crystal & space group & theory & result \\
\hline
Ag5In2Ga4 & C2/m & DFT (r2SCAN) & real part of the dielectric function at 633 nm -24; imaginary part of the dielectric constant at a wavelength of 633 nm 22 \\
NaCo(SO4)2 & C2/m & r2SCAN+U & hole effective mass along a direction 12° from [10−1] 2.3 mₑ; m_h* along b 3.2 mₑ; hole effective mass along a direction 5° from [101] 15 mₑ \\